Simulation summary

One F atom captured by the Co monovacancy in CoSi2 (cobalt disilicide) [Fm-3m, #225] (fluorine with 2 Si in its first coordination shell) was studied in DFT-r2SCAN, where its ħω_min of the three F normal modes (frozen host) equals 23 meV, its second-lowest of the three local vibrational mode energies of F (host atoms fixed) equals 30 meV and its ħω_max of the three F modes (fixed host) equals 39 meV. F_i migration in TiB2 (titanium diboride) [P6/mmm, #191] (at the top of the highest barrier on the 3D diffusion pathway, 2 B neighboring F) was studied in DFT-r2SCAN, where its ħω of F (softer of two modes perpendicular to the path, fixed host) equals 54 meV and its upper local-mode energy ħω_⊥ of fluorine transverse to the path (frozen host) equals 98 meV.